According to optB88-vdW//rev-vdW-DF2, AlH(N(CH3)3) adsorbed on Ni(111) (remark: the same calculation in rev-vdW-DF2 missed its lab check; some starts fell apart, so it may be short-lived) has an energy of formation from Al(s), CH4(g), NH3(g) and H2(g) of 0.17 eV.
According to scalar-relativistic PBE0, an isolated pair of neutral Au and Bi atoms (lowest electronic state found, head-on collision, by centre-of-mass energy) (remark: not checked against measurements) has a distance of closest approach r0 at E = 300 eV of 1.071 angstrom, a distance of closest approach r0 at E = 1000 eV of 0.812 angstrom and a distance of closest approach r0 at E = 3000 eV of 0.608 angstrom.
At the r2SCAN-D4//ωB97X-D3(BJ) level, the gas-phase ion-pair formation e⁻ + Mg(EtCp)2 → Mg(EtCp)⁺ + EtCp⁻ + e⁻ (remark: not checked against measurements) shows a 0 K thermochemical threshold energy of 8.10 eV.
At the rev-vdW-DF2 level, an ordered monolayer of the carboxylic acid C13H26O2 (R-COOH → RCOO* + H*, R = dodecyl, H* on a surface anion) on bare monoclinic WO3(001) (1.84 molecules per nm², 1 per cell) (remark: this kind of calculation missed its lab check; such changes were mostly too negative; protons moved, so the layer isn't quite the equation's product) shows a work function change upon coating (vacuum level shift, no band bending) of -1.28 eV.